Calculated properties

Q: What does DFT-PBEsol give for a neutral Ge-on-P antisite in a sheet of MnP2GeSe6 (30-atom cell)?
A: The out-of-plane distance between the outermost atoms is 3.467 Å, the average outward displacement of the defect's nearest neighbors is 0.128 Å and the max. displacement of host atoms is 0.157 Å.

Task: estimate the DFT-PBE result for the neutral v(S) defect in a sheet of ordered GaSe0.5S0.5 (32-atom cell).
Answer: out-of-plane distance between the outermost atoms 5.089 Å, average outward displacement of the defect's nearest neighbors -0.250 Å and max. displacement of host atoms 0.476 Å

Task: estimate the PBE+D3(BJ) result for a sheet of MnSnH3 in Cmcm (2 layers) (remark: doubtful).
Answer: out-of-plane distance between the outermost atoms 12.60 Å and mean spacing of neighbouring layers 7.087 Å

Q: What does r2SCAN+rVV10 give for a two-dimensional structure of H2FeO2 in P-3m1, No. 164 (2 layers)?
A: The out-of-plane distance between the outermost atoms is 8.453 Å and the mean spacing of neighbouring layers is 4.470 Å.

Q: What does DFT-PBEsol give for the F(O) defect in a sheet of tin monoxide (SnO) (5.56% F)?
A: The out-of-plane distance between the outermost atoms is 2.494 Å, the average nearest-neighbor distance at the 4-coordinate dopant site is 2.390 Å and the relative change in area per atom is -0.401 %.

Task: estimate the DFT-PBEsol result for the neutral v(Ge) defect in a sheet of GeSb2SeTe3 (28-atom cell).
Answer: out-of-plane distance between the outermost atoms 10.51 Å, average outward displacement of the defect's nearest neighbors -0.321 Å and max. displacement of host atoms 0.329 Å

Q: What does DFT (r2SCAN) give for Cd substituting for Ga (next to 1 Ga and 3 Te) in a sheet of Ga2TeSe (5.56% Cd)?
A: The out-of-plane distance between the outermost atoms is 5.188 Å, the average nearest-neighbor distance at the 4-coordinate dopant site is 2.753 Å and the relative change in area per atom is -1.009 %.

Q: What does DFT-PBE give for the neutral v(Te) defect (next to 3 Bi) in a sheet of GeBiSbTe4 (28-atom cell)?
A: The out-of-plane distance between the outermost atoms is 10.89 Å, the average outward displacement of the defect's nearest neighbors is -0.094 Å and the max. displacement of host atoms is 0.155 Å.

Task: estimate the PBE+D3(BJ) result for a two-dimensional structure of CNH6F in R3m, No. 160 (1 layer).
Answer: out-of-plane distance between the outermost atoms 2.302 Å and a-axis lattice constant 4.450 Å

Q: What does DFT-PBE give for a neutral C vacancy (site 2 of 3) in a sheet of Pb3Si2C3 (32-atom cell)?
A: The out-of-plane distance between the outermost atoms is 12.11 Å, the average outward displacement of the defect's nearest neighbors is 0.271 Å and the max. displacement of host atoms is 0.271 Å.

Task: estimate the DFT-PBE result for the neutral v(Se) defect (site 2 of 2) in a sheet of Hf3S4Se2 (27-atom cell).
Answer: out-of-plane distance between the outermost atoms 3.257 Å, average outward displacement of the defect's nearest neighbors 0.324 Å and max. displacement of host atoms 0.330 Å

Task: estimate the DFT (r2SCAN) result for the Si(B) defect in a sheet of boron nitride (BN) (11.1% Si).
Answer: out-of-plane distance between the outermost atoms 0.937 Å, average nearest-neighbor distance at the 3-coordinate dopant site 1.698 Å and relative change in area per atom 2.294 %

Task: estimate the DFT (LDA) result for the S(I) defect (site 2 of 3) in a sheet of ordered MgI0.75Br1.25 (11.1% S).
Answer: out-of-plane distance between the outermost atoms 3.579 Å, average nearest-neighbor distance at the 3-coordinate dopant site 2.448 Å and relative change in area per atom -0.414 %

Q: What does DFT-PBE give for the As(O) defect (next to 1 S) in a sheet of HfZrSeS3O2 (under -2% of biaxial strain in its plane, 25% As)?
A: The out-of-plane distance between the outermost atoms is 6.488 Å, the avg. dopant–NN distance is 2.255 Å and the relative change in area per atom is 0.000 %.

Q: What does PBE+D3(BJ) give for a two-dimensional structure of IrAsI in P3m1, No. 156 (4 layers) (remark: doubtful)?
A: The out-of-plane distance between the outermost atoms is 18.98 Å.

Task: estimate the DFT-PBEsol result for the neutral Ga(Se) defect in a sheet of gallium selenide (GaSe) (36-atom cell).
Answer: out-of-plane distance between the outermost atoms 4.914 Å, average outward displacement of the defect's nearest neighbors 0.187 Å and max. displacement of host atoms 0.216 Å

Task: estimate the DFT-PBEsol result for the neutral v(Hf) defect in a sheet of Hf2ZrS6 (36-atom cell) (remark: doubtful: the cell's symmetry or starting geometry may have kept it from a lower structure).
Answer: out-of-plane distance between the outermost atoms 2.923 Å, average outward displacement of the defect's nearest neighbors -0.095 Å and max. displacement of host atoms 0.118 Å

Q: What does DFT-PBEsol give for a neutral Cr vacancy (6-fold site) in a sheet of Cr3AlO4Cl4 (24-atom cell)?
A: The out-of-plane distance between the outermost atoms is 4.972 Å, the average outward displacement of the defect's nearest neighbors is 0.131 Å and the max. displacement of host atoms is 0.233 Å.

Q: What does DFT-PBEsol give for the neutral P(Fe) defect in a sheet of iron phosphorus trisulfide (FePS3) (30-atom cell)?
A: The out-of-plane distance between the outermost atoms is 2.971 Å, the average outward displacement of the defect's nearest neighbors is 0.154 Å and the max. displacement of host atoms is 0.175 Å.

Q: What does DFT-PBE give for the neutral v(Te) defect (site 1 of 4) in a sheet of BiSb3Se2Te4 (20-atom cell)?
A: The out-of-plane distance between the outermost atoms is 7.095 Å, the average outward displacement of the defect's nearest neighbors is -0.080 Å and the max. displacement of host atoms is 0.322 Å.

Q: What does DFT-PBE give for a neutral O vacancy in a sheet of HfO2 (36-atom cell)?
A: The out-of-plane distance between the outermost atoms is 1.986 Å, the average outward displacement of the defect's nearest neighbors is 0.029 Å and the max. displacement of host atoms is 0.051 Å.

Task: estimate the DFT (r2SCAN) result for vanadium at the molybdenum position in a sheet of molybdenum diselenide (MoSe2) (8.33% V).
Answer: out-of-plane distance between the outermost atoms 3.320 Å, average nearest-neighbor distance at the 6-coordinate dopant site 2.484 Å and relative change in area per atom -0.163 %

Task: estimate the DFT-PBEsol result for Ga substituting for Ge in a sheet of GeS2 (8.33% Ga).
Answer: out-of-plane distance between the outermost atoms 2.961 Å, average nearest-neighbor distance at the 4-coordinate dopant site 2.307 Å and relative change in area per atom -0.442 %

Task: estimate the r2SCAN+D3(BJ) result for a sheet of H2ZnO2 in P-3m1 (3 layers).
Answer: out-of-plane distance between the outermost atoms 13.05 Å and mean spacing of neighbouring layers 4.538 Å

Task: estimate the DFT-PBEsol result for the neutral Se(Te) defect (site 3 of 8) in a sheet of Bi5SbSeTe8 (30-atom cell).
Answer: out-of-plane distance between the outermost atoms 7.429 Å, average outward displacement of the defect's nearest neighbors -0.096 Å and max. displacement of host atoms 0.137 Å

Task: estimate the DFT-PBEsol result for the neutral Se(S) defect in a sheet of MoSSe (36-atom cell).
Answer: out-of-plane distance between the outermost atoms 3.413 Å, average outward displacement of the defect's nearest neighbors 0.008 Å and max. displacement of host atoms 0.046 Å

Q: What does DFT-PBEsol give for the neutral v(Mo) defect (next to 2 S, 1 Se and 3 Te) in a sheet of ordered MoSe0.25S0.75Te (36-atom cell)?
A: The out-of-plane distance between the outermost atoms is 3.665 Å, the average outward displacement of the defect's nearest neighbors is -0.035 Å and the max. displacement of host atoms is 0.348 Å.

Task: estimate the DFT-PBE result for the neutral Te(Cd) defect in a sheet of PbCdTe2 (36-atom cell).
Answer: out-of-plane distance between the outermost atoms 5.927 Å, average outward displacement of the defect's nearest neighbors 0.259 Å and max. displacement of host atoms 0.513 Å

Task: estimate the DFT-PBEsol result for a (111) film of LaH2 (about 10 Å thick, with N for the outermost H).
Answer: out-of-plane distance between the outermost atoms 7.826 Å and nearest-neighbour distance from a substitution site to the rest of the slab 2.306 Å

Q: What does DFT-PBE give for a neutral P-on-Te antisite in a sheet of FePTe3 (30-atom cell)?
A: The out-of-plane distance between the outermost atoms is 3.094 Å, the average outward displacement of the defect's nearest neighbors is -0.095 Å and the max. displacement of host atoms is 0.165 Å.

Q: What does DFT-PBEsol give for the neutral Sb(Se) defect (3-fold site) in a sheet of antimony selenide (Sb2Se3) (35-atom cell)?
A: The out-of-plane distance between the outermost atoms is 7.228 Å, the average outward displacement of the defect's nearest neighbors is -0.080 Å and the max. displacement of host atoms is 0.097 Å.

Q: What does DFT-PBEsol give for a neutral Te vacancy (site 1 of 4) in a sheet of MoTe4Br (36-atom cell)?
A: The out-of-plane distance between the outermost atoms is 4.502 Å, the average outward displacement of the defect's nearest neighbors is -0.219 Å and the max. displacement of host atoms is 0.501 Å.